{"compound": "L21 GaNi₂Zr(110)", "system": "film 4.3 angstroms in thickness", "method": "PBEsol", "density of states within about 0.2 eV of the Fermi level [states/eV per atom]": 0.991}
{"compound": "LaPtGa2", "space_group": "Cmcm", "system": "(001) surface, 8.6 Å film", "method": "HSE06", "density of states within about 0.2 eV of the Fermi level [states/eV per atom]": 0.746}
{"compound": "MnAsSe4", "space_group": "C2/m", "system": "sheet, 1 layer", "method": "HSE06", "density of states within about 0.2 eV of the Fermi level [states/eV per atom]": 0.242, "spin polarisation near the Fermi level [%]": 7.41, "largest spin moment on one atom [μB]": 3.597}
{"compound": "Co₃Si", "system": "(100) slab, thickness ~8 Å, Rh replacing the outermost Co atoms", "method": "HSE12s", "density of states within about 0.2 eV of the Fermi level [states/eV per atom]": 0.234, "spin polarisation near the Fermi level [%]": 38.69, "largest spin moment on one atom [μB]": 2.229}
{"compound": "Sc₂Te", "system": "(100) slab, ~8 Å thick", "method": "TM", "density of states within about 0.2 eV of the Fermi level [states/eV per atom]": 1.229}
{"compound": "Ni₄Pd(110)", "space_group": "I4/m, No. 87", "system": "film 8.0 angstroms in thickness", "method": "HSE03", "remark": "doubtful: the run may have ended in a false, metastable or unconverged electronic or spin state", "density of states within about 0.2 eV of the Fermi level [states/eV per atom]": 0.270, "spin polarisation near the Fermi level [%]": -15.89, "largest spin moment on one atom [μB]": 1.045}
{"compound": "Mg₂RhSr(112̄0)", "space_group": "R3m, No. 160", "system": "film 11.5 angstroms in thickness", "method": "HSE06", "density of states within about 0.2 eV of the Fermi level [states/eV per atom]": 0.412}
{"compound": "Ti4AlSiN2", "space_group": "P-6m2", "system": "(11-20) surface, 4.4 Å film", "method": "PBEsol", "density of states within about 0.2 eV of the Fermi level [states/eV per atom]": 0.748}
{"compound": "GePtRu₃Si₃(110)", "space_group": "P4mm, No. 99", "system": "film 4.2 angstroms in thickness", "method": "HSE06", "remark": "doubtful", "density of states within about 0.2 eV of the Fermi level [states/eV per atom]": 0.365}
{"compound": "Ru₃Ti₅(110)", "space_group": "P4/mmm, No. 123", "system": "film 10.8 angstroms in thickness", "method": "HISS", "density of states within about 0.2 eV of the Fermi level [states/eV per atom]": 0.490}
{"compound": "Al₃Ge₂Mg₃Pt(101̄0)", "space_group": "P6̄2m, No. 189", "system": "film 5.8 angstroms in thickness", "method": "PBEsol", "density of states within about 0.2 eV of the Fermi level [states/eV per atom]": 0.428}
{"compound": "Al₂Co₃Si(110)", "space_group": "P4/mmm, No. 123", "system": "film 7.9 angstroms in thickness", "method": "HISS", "density of states within about 0.2 eV of the Fermi level [states/eV per atom]": 0.247, "spin polarisation near the Fermi level [%]": 25.27, "largest spin moment on one atom [μB]": 1.763}
{"compound": "MoRh₂Zn(110)", "space_group": "P4/mmm, No. 123", "system": "film 5.9 angstroms in thickness", "method": "PBEsol", "density of states within about 0.2 eV of the Fermi level [states/eV per atom]": 1.072}
{"compound": "YRh2Zn2", "space_group": "P4/mbm", "method": "r²SCAN+D3(BJ)-ATM", "density of states within about 0.2 eV of the Fermi level [states/eV per atom]": 0.291}
{"compound": "ClCuI", "space_group": "C2/m, No. 12", "method": "rev-vdW-DF2", "density of states within about 0.2 eV of the Fermi level [states/eV per atom]": 0.471}
{"compound": "Al₃Co₂Zn(110)", "space_group": "P4/mmm, No. 123", "system": "film 6.1 angstroms in thickness", "method": "r²SCAN", "density of states within about 0.2 eV of the Fermi level [states/eV per atom]": 0.325, "largest spin moment on one atom [μB]": 1.295}
{"compound": "AsHfPZr(112̄0)", "space_group": "P6̄m2, No. 187", "system": "film 5.5 angstroms in thickness", "method": "PBEsol", "density of states within about 0.2 eV of the Fermi level [states/eV per atom]": 0.422}
{"compound": "HfNi₂Te₃(001)", "space_group": "C2/m, No. 12", "system": "film 7.1 angstroms in thickness", "method": "r²SCAN+rVV10", "density of states within about 0.2 eV of the Fermi level [states/eV per atom]": 0.751}
{"compound": "F₆InZn(112̄0)", "space_group": "R3̄, No. 148", "system": "film 13.2 angstroms in thickness", "method": "mTASK", "density of states within about 0.2 eV of the Fermi level [states/eV per atom]": 0.710}
{"compound": "IrPt₂Sn₄(101̄1)", "space_group": "R3̄m, No. 166", "system": "film 10.9 angstroms in thickness", "method": "HSE06", "density of states within about 0.2 eV of the Fermi level [states/eV per atom]": 0.374}
{"compound": "Ga₂MgSrZn(100)", "space_group": "I4̄m2, No. 119", "system": "film 6.5 angstroms in thickness", "method": "optB88-vdW", "density of states within about 0.2 eV of the Fermi level [states/eV per atom]": 0.619}
{"compound": "Au₅Cu₆Mn(001)", "space_group": "Immm, No. 71", "system": "film 17.8 angstroms in thickness", "method": "HSE06", "density of states within about 0.2 eV of the Fermi level [states/eV per atom]": 0.264, "spin polarisation near the Fermi level [%]": -8.01, "largest spin moment on one atom [μB]": 4.428}
{"compound": "La₂O₂Sb(101)", "space_group": "I4/mmm, No. 139", "system": "film 3.8 angstroms in thickness", "method": "HSE06", "remark": "doubtful: the cells may differ in a second way, such as a distortion that only some of them made, so their differences needn't come from the stated change", "density of states within about 0.2 eV of the Fermi level [states/eV per atom]": 0.377}
{"compound": "MoRh(110)", "space_group": "P4/mmm, No. 123", "system": "film 5.8 angstroms in thickness", "method": "MS0", "density of states within about 0.2 eV of the Fermi level [states/eV per atom]": 1.102}